Simulation summary

tetragonal Ba3Sc2GeV2AsO5 (I4mm)
functional: r²SCAN
heat of formation: -2.45 eV/atom

orthorhombic Li2IrTeSe5 (Cmmm)
functional: r²SCAN
atomic volume: 22.6 A^3/atom

trigonal In2Ge2Te5 (P-31m)
functional: r2SCAN+rVV10
total magnetic moment per atom: 0.00 μ_B/atom

tetragonal BeV4O9 (P4/n)
functional: r2SCAN+U
maximum on-site magnetic moment: 0.69 Bohr magnetons
saturation magnetic polarisation Js: 0.00 T
E(lowest non-FM order) − E(FM): -34.1 meV per magnetic atom

tetragonal MnPt4Ag (P4/mmm), double counting: fixed, bands: r2scan, kelvin: 600
functional: r2SCAN+DMFT at 600 K with a fixed double counting
relative DMFT spectral weight of the magnetic ions at the poorer gap edge (taken as 0 for no gap or a gap set by a wide band): 0.00 %
DMFT average long-lived local moment per Mn atom: 3.90 Bohr magnetons

Ti3GaB8 (P6/mmm), (0001) surface
functional: r²SCAN
surface energy σ: 2.71 J m⁻²

orthorhombic Er(OH)Se (Pnma)
functional: r2SCAN+rVV10
heat of formation: -2.22 eV/atom

monoclinic Ga2TiS5 (Cm)
functional: r2SCAN+rVV10
heat of formation: -1.03 eV/atom

trigonal Li2Ba4Hf5Ta6O23 (P-3m1)
functional: HSE
calculated VBM–CBM gap: 1.08 eV

tetragonal Eu3Dy2Si3 (P4/mmm)
functional: r²SCAN
crystal density: 6.13 g/cm³
energy relative to competing phases: 243 meV per atom
total DOS at the Fermi energy: 1.48 per eV per atom

cubic PdHgSn (F-43m)
functional: r²SCAN
total magnetic moment per atom: 0.00 μ_B/atom

orthorhombic oxovanadium(V) phosphate (Cmcm)
functional: r2SCANh
heat of formation: -2.36 eV/atom
lab value: VO(PO4) (phase not stated): formation enthalpy = -1658.5 kJ/mol (298 K)

rhombohedral MgIn2GeO6 (R3)
functional: r2SCAN+U
atomic volume: 11.0 A^3/atom

monoclinic AuAlTeO6 (P2/m), no spin
functional: r²SCAN
calculated smallest direct gap: 0.99 eV

triclinic K3MgHf2Ti2Te10 (P-1)
functional: r²SCAN
atomic volume: 34.2 A^3/atom

Zn2ZrGeN4 (Pc)
functional: r²SCAN
calculated smallest direct gap: 1.75 eV